r²SCAN gives VTiCrS$_{4}$ [Cm, #8] an EFG tensor eigenvalue V$_{zz}$ for Cr of -1.24 ×10²¹ V/m², a η$_{Q}$(Cr) of 0.96, a Cr quadrupolar coupling constant C$_{Q}$ (absolute value) of 4.50 MHz, a maximum chromium nuclear quadrupole resonance (NQR) frequency of 2.57 MHz, an EFG tensor eigenvalue V$_{zz}$ for Ti of -4.90 ×10²¹ V/m² and a η$_{Q}$(Ti) of 0.11.

r²SCAN+U predicts that MoVCrO$_{7}$ [P$\bar{1}$, #2] has an EFG tensor eigenvalue V$_{zz}$ for Cr of -1.08 ×10²¹ V/m², a η$_{Q}$(Cr) of 0.84, a Cr quadrupolar coupling constant C$_{Q}$ (absolute value) of 3.91 MHz, a maximum chromium nuclear quadrupole resonance (NQR) frequency of 2.17 MHz, an EFG tensor eigenvalue V$_{zz}$ for V of -2.15 ×10²¹ V/m² and a η$_{Q}$(V) of 0.74.

r²SCAN predicts that SrCa2IrO6 [P21/c] has an EFG tensor eigenvalue V$_{zz}$ for Sr of -9.16 ×10²¹ V/m², a η$_{Q}$(Sr) of 0.39, a Sr quadrupolar coupling constant C$_{Q}$ (absolute value) of 67.6 MHz, a maximum strontium nuclear quadrupole resonance (NQR) frequency of 11.1 MHz, an EFG tensor eigenvalue V$_{zz}$ for Ca of -3.16 ×10²¹ V/m² and a η$_{Q}$(Ca) of 0.96.

r²SCAN gives Sn$_{3}$ZnRh$_{2}$Ca$_{2}$ [Cm, #8] an EFG tensor eigenvalue V$_{zz}$ for Zn of 4.99 ×10²¹ V/m², a η$_{Q}$(Zn) of 0.10, a Zn quadrupolar coupling constant C$_{Q}$ (absolute value) of 14.7 MHz and a maximum zinc nuclear quadrupole resonance (NQR) frequency of 4.41 MHz.

r²SCAN gives GaRh$_{5}$B$_{2}$ [Immm, #71] an EFG tensor eigenvalue V$_{zz}$ for Ga of 5.73 ×10²¹ V/m², a η$_{Q}$(Ga) of 0.40, a Ga quadrupolar coupling constant C$_{Q}$ (absolute value) of 23.7 MHz, a maximum gallium nuclear quadrupole resonance (NQR) frequency of 12.2 MHz, an EFG tensor eigenvalue V$_{zz}$ for B of -0.37 ×10²¹ V/m² and a η$_{Q}$(B) of 0.10.

r²SCAN predicts that ZnIrNi [I4mm, #107] has an EFG tensor eigenvalue V$_{zz}$ for Ni of -0.59 ×10²¹ V/m², a η$_{Q}$(Ni) of 0.00, a Ni quadrupolar coupling constant C$_{Q}$ (absolute value) of 2.30 MHz, a maximum nickel nuclear quadrupole resonance (NQR) frequency of 1.15 MHz, an EFG tensor eigenvalue V$_{zz}$ for Zn of -2.67 ×10²¹ V/m² and a η$_{Q}$(Zn) of 0.00.

r²SCAN gives LaCuPb [P63/mmc] an EFG tensor eigenvalue V$_{zz}$ for La of -0.53 ×10²¹ V/m², a η$_{Q}$(La) of 0.00, a La quadrupolar coupling constant C$_{Q}$ (absolute value) of 2.63 MHz, a maximum lanthanum nuclear quadrupole resonance (NQR) frequency of 0.563 MHz, an EFG tensor eigenvalue V$_{zz}$ for Cu of 5.59 ×10²¹ V/m² and a η$_{Q}$(Cu) of 0.00.

r²SCAN gives TlNiIO6 [P312] an EFG tensor eigenvalue V$_{zz}$ for Tl of -4.37 ×10²¹ V/m², a η$_{Q}$(Tl) of 0.00, an EFG tensor eigenvalue V$_{zz}$ for I of 1.85 ×10²¹ V/m², a η$_{Q}$(I) of 0.00, an I quadrupolar coupling constant C$_{Q}$ (absolute value) of 30.8 MHz and a maximum iodine nuclear quadrupole resonance (NQR) frequency of 9.23 MHz.